First-principles data

Within DFT-HSE06, Co at the Ga position in wurtzite GaN (charge -1, spin 3/2, about C3v symmetry, nucleus: Ga with 4 N at 1.92 to 1.96 Å, 3.16 Å from the atom with the most spin, mean of 3 alike) (remark: the isotropic part lacks core polarization) is found to have a principal ⁶⁹Ga hyperfine value (smallest in size) of 0.97 MHz, a principal ⁶⁹Ga hyperfine value (middle in size) of 1.86 MHz and a principal ⁶⁹Ga hyperfine value (largest in size) of 2.85 MHz.
Within DFT-HSE06, N at the O position in β-Ga$_{2}$O$_{3}$ (charge 0, spin 1/2, on the O site with 3 Ga at a mean 1.87 Å, about Cs symmetry, nucleus: Ga with 4 O at 1.83 to 1.86 Å, 3.39 Å from the atom with the most spin, mean of 2 alike) (remark: the isotropic part lacks core polarization) is found to have a principal ⁶⁹Ga hyperfine value (smallest in size) of -5.45 MHz, a principal ⁶⁹Ga hyperfine value (middle in size) of -6.60 MHz and a principal ⁶⁹Ga hyperfine value (largest in size) of -6.65 MHz.
Within DFT-HSE06, Ir at the Ga position in monoclinic InGaZnO$_{4}$ in P2/m, #10 (Ga and Zn ordered in rows, charge +1, spin 1/2, about Cs symmetry, nucleus: Ga with 5 O at 1.85 to 2.20 Å, 3.43 Å from the atom with the most spin, mean of 2 alike) (remark: the isotropic part lacks core polarization) is found to have a principal ⁶⁹Ga hyperfine value (smallest in size) of 87.0 MHz, a principal ⁶⁹Ga hyperfine value (middle in size) of 87.8 MHz and a principal ⁶⁹Ga hyperfine value (largest in size) of 106 MHz.
Cl at the As position in cubic GaAs (charge +1, spin 1/2, about C3v symmetry, nucleus: Ga with 3 As at 2.45 to 2.46 Å, with the most spin) was studied in DFT-HSE06 (remark: this charge is never the stable one; the isotropic part lacks core polarization), where its principal ⁶⁹Ga hyperfine value (smallest in size) equals 2179 MHz, its principal ⁶⁹Ga hyperfine value (middle in size) equals 2179 MHz and its principal ⁶⁹Ga hyperfine value (largest in size) equals 2415 MHz.